{"compound": "tetragonal TaAl3", "space_group": "I4/mmm, no. 139", "system": "D0₂₂, equal biaxial tensile strain within the (110) plane, zero stress along the plane normal", "method": "r2SCAN meta-GGA", "energy relative to the unstrained crystal at 0.8% in-plane biaxial strain [meV atom⁻¹]": 2.2, "energy relative to the unstrained crystal at 2% in-plane biaxial strain [meV atom⁻¹]": 13.5, "energy relative to the unstrained crystal at 4% in-plane biaxial strain [meV atom⁻¹]": 51.1, "energy relative to the unstrained crystal at 6% in-plane biaxial strain [meV atom⁻¹]": 108.6, "energy relative to the unstrained crystal at 8% in-plane biaxial strain [meV atom⁻¹]": 182.5, "energy relative to the unstrained crystal at 10% in-plane biaxial strain [meV atom⁻¹]": 269.3}
{"compound": "cubic CoAl", "space_group": "Pm-3m, no. 221", "system": "pure shear stress on the (123) plane in the [11-1] direction", "method": "r2SCAN meta-GGA", "remark": "run without spin, though a magnetic state lies lower at the highest stress", "E_strain at shear strain γ = 1.4% [meV atom⁻¹]": 0.9, "E_strain at shear strain γ = 3.5% [meV atom⁻¹]": 5.5, "E_strain at shear strain γ = 7% [meV atom⁻¹]": 22.1, "E_strain at shear strain γ = 10.5% [meV atom⁻¹]": 48.7, "E_strain at shear strain γ = 14% [meV atom⁻¹]": 84.0, "E_strain at shear strain γ = 17.5% [meV atom⁻¹]": 126.3}
{"compound": "InP", "space_group": "F-43m, no. 216", "system": "ordered substitutional alloy with Cd occupying 1/8 of the In sites, neutral In7CdP8 supercell, space group F-43m, (111)[11-2] shear, all other stress components relaxed", "method": "r2SCAN meta-GGA", "E_strain at shear strain γ = 42% [meV atom⁻¹]": 200.0, "E_strain at shear strain γ = 45.5% [meV atom⁻¹]": 225.0}
{"compound": "CdTe", "space_group": "F-43m", "system": "in compression along [100], other stresses relaxed", "method": "r2SCAN meta-GGA", "energy increase ΔE over the unstrained state at 12% compressive strain [meV atom⁻¹]": 31.1, "energy increase ΔE over the unstrained state at 14% compressive strain [meV atom⁻¹]": 40.9, "energy increase ΔE over the unstrained state at 16% compressive strain [meV atom⁻¹]": 51.5, "energy increase ΔE over the unstrained state at 18% compressive strain [meV atom⁻¹]": 63.0, "energy increase ΔE over the unstrained state at 20% compressive strain [meV atom⁻¹]": 75.1, "energy increase ΔE over the unstrained state at 22% compressive strain [meV atom⁻¹]": 88.0}
{"compound": "W", "space_group": "Im-3m", "system": "ordered alloy with Te on 1 of 16 W sites, neutral W15Te cell of symmetry Pm-3m, in tension along [100], other stresses relaxed", "method": "r2SCAN meta-GGA", "strain energy at 1% tensile strain [meV atom⁻¹]": 1.6, "strain energy at 2.5% tensile strain [meV atom⁻¹]": 9.5, "strain energy at 5% tensile strain [meV atom⁻¹]": 35.3, "strain energy at 7.5% tensile strain [meV atom⁻¹]": 73.9, "strain energy at 10% tensile strain [meV atom⁻¹]": 122.6, "strain energy at 12.5% tensile strain [meV atom⁻¹]": 177.0}
{"compound": "Sb2Te3", "space_group": "R-3m", "system": "tetradymite structure, in tension along [10-10], other stresses relaxed", "method": "r2SCAN+rVV10", "remark": "past the first instability in r2SCAN+rVV10", "strain energy at 7.5% tensile strain [meV atom⁻¹]": 29.5, "strain energy at 10% tensile strain [meV atom⁻¹]": 49.3, "strain energy at 11.2% tensile strain [meV atom⁻¹]": 59.9, "strain energy at 12.5% tensile strain [meV atom⁻¹]": 70.5, "strain energy at 15% tensile strain [meV atom⁻¹]": 92.4, "strain energy at 17.5% tensile strain [meV atom⁻¹]": 116.0}
{"compound": "TiN", "space_group": "Fm-3m", "system": "ordered alloy with P on 1 of 8 N sites, neutral Ti8N7P cell of symmetry Fm-3m, in tension along [100], other stresses relaxed", "method": "r2SCAN meta-GGA", "strain energy at 1% tensile strain [meV atom⁻¹]": 1.6, "strain energy at 2.5% tensile strain [meV atom⁻¹]": 9.2, "strain energy at 5% tensile strain [meV atom⁻¹]": 33.1, "strain energy at 7.5% tensile strain [meV atom⁻¹]": 67.7, "strain energy at 10% tensile strain [meV atom⁻¹]": 109.6, "strain energy at 12.5% tensile strain [meV atom⁻¹]": 155.2}
{"compound": "ZnTe", "space_group": "F-43m", "system": "in tension along [100], other stresses relaxed", "method": "r2SCAN meta-GGA", "strain energy at 1% tensile strain [meV atom⁻¹]": 0.4, "strain energy at 2.5% tensile strain [meV atom⁻¹]": 2.6, "strain energy at 5% tensile strain [meV atom⁻¹]": 10.5, "strain energy at 7.5% tensile strain [meV atom⁻¹]": 23.8, "strain energy at 10% tensile strain [meV atom⁻¹]": 42.5, "strain energy at 12.5% tensile strain [meV atom⁻¹]": 66.7}